{"formula": "delta-Gd6UO12", "xc": "TASK", "magnetization M [μB per atom]": 2.21}
{"formula": "MnZnF4", "sg": "P1", "xc": "r2SCANh", "remark": "not the ground state", "magnetization M [μB per atom]": 0.83}
{"formula": "CrInF6", "sg": "R-3", "xc": "DFT-r2SCAN", "magnetization M [μB per atom]": 0.38}
{"formula": "MgV2O4", "sg": "I41/amd", "xc": "SCAN", "magnetization M [μB per atom]": 0.00}
{"formula": "NiPt2Cu3", "sg": "Pmmm", "xc": "DFT-PBEsol", "magnetization M [μB per atom]": 0.17}
{"formula": "MoCo", "sg": "R-3m", "xc": "DFT (LDA)", "remark": "not the ground state", "magnetization M [μB per atom]": 0.00}
{"formula": "ZrScFe7", "sg": "Cm", "xc": "DFT-r2SCAN", "magnetization M [μB per atom]": 1.73}
{"formula": "Li3NpS4", "sg": "Fmmm", "xc": "DFT-r2SCAN", "magnetization M [μB per atom]": 0.25}
{"formula": "Ag2CoAl3", "sg": "P3m1", "xc": "DFT-PBEsol", "magnetization M [μB per atom]": 0.15}
{"formula": "CoTa", "sg": "Pm-3m", "xc": "DFT (LDA)", "remark": "not the ground state", "magnetization M [μB per atom]": 0.00}
{"formula": "Hf4Fe3Rh", "sg": "P4/mmm", "xc": "HSE12s", "magnetization M [μB per atom]": 0.74}
{"formula": "CrTi2HfN4", "sg": "R3m", "case": "at 8 GPa", "xc": "DFT-PBEsol", "magnetization M [μB per atom]": 0.25}
{"formula": "TiMoFe2As4", "sg": "Pm", "case": "using the CrMoFe2As4 cell parameters", "xc": "DFT-PBEsol", "magnetization M [μB per atom]": 0.34}
{"formula": "K2NiF4-type Rb2NiF4", "case": "magnetic ordering: UUD", "xc": "AM05", "magnetization M [μB per atom]": 0.10}
{"formula": "chromium titanium aluminum carbide", "sg": "P63/mmc", "xc": "rVV10", "magnetization M [μB per atom]": 0.24}
{"formula": "UPdSb2", "sg": "P4/nmm", "xc": "DFT-HSE06", "magnetization M [μB per atom]": 0.00}